| Formula | Symmetry | Theory | Result |
|---|---|---|---|
| VSiF<sub>6</sub> | R-3 | r2SCAN+U | volume 11.5 Å³ per atom |
| PaFeO<sub>4</sub> | I4<sub>1</sub>md | r2SCAN+U | density 7.43 g/cm³ |
| Mn<sub>5</sub>As<sub>3</sub> | P6<sub>3</sub>/mcm | DFT (r2SCAN) | density 6.31 g/cm³; cohesive energy 3.38 eV/atom; states at Fermi level 0.17 per eV per atom |
| FeCrScSi<sub>2</sub> | P4/nmm | DFT (r2SCAN) | net moment 0.00 μB per atom |